At the r2SCAN-L level, neutral interstitial Pd in PdPtSe$_{3}$Te (Pc) (calculated in a cell of 24 atoms) shows a mean density of states in a window of roughly ±0.4 eV centred on E$_{F}$ of 0.375 states/eV per atom.

At the HSE06+D3(BJ) level, Ga6S6Te2Se (C2/m) shows a mean density of states in a window of roughly ±0.4 eV centred on E$_{F}$ of 0.174 states/eV per atom.

According to DFT-PBEsol, a neutral Ca vacancy defect in Al$_{2}$CaZn$_{2}$ (I4/mmm) (calculated in a cell of 25 atoms) has a mean density of states in a window of roughly ±0.4 eV centred on E$_{F}$ of 0.388 states/eV per atom.

According to HSEsol, Ni substituting for Co in Mo2IrCo (P4/mmm) (1 in 8) has a mean density of states in a window of roughly ±0.4 eV centred on E$_{F}$ of 0.459 states/eV per atom.

According to TM, a Pb substitutional on Zr in GaNZr$_{2}$ (P6$_{3}$/mmc) (sublattice concentration 1/16) has a mean density of states in a window of roughly ±0.4 eV centred on E$_{F}$ of 0.401 states/eV per atom.

According to DFT-HSE06, a neutral Ti vacancy defect in Al$_{3}$IrTi$_{2}$ (P6$_{3}$/mmc) (calculated in a cell of 36 atoms) has a mean density of states in a window of roughly ±0.4 eV centred on E$_{F}$ of 0.430 states/eV per atom, an electron spin polarization in an energy window around E$_{F}$ of 19.26 %, a M$_{tot}$ per cell of 12.36 μ_B and a maximum site-projected spin moment of 1.040 μ_B.

At the DFT-r2SCAN level, CuMgP (P6$_{3}$/mmc) shows a mean density of states in a window of roughly ±0.4 eV centred on E$_{F}$ of 0.088 states/eV per atom.

According to DFT-HSE06, Nb2Ru (Fmmm) (remark: doubtful: the average over energy may be far from the value at the Fermi level itself, and can even change the other way) has a mean density of states in a window of roughly ±0.4 eV centred on E$_{F}$ of 0.613 states/eV per atom.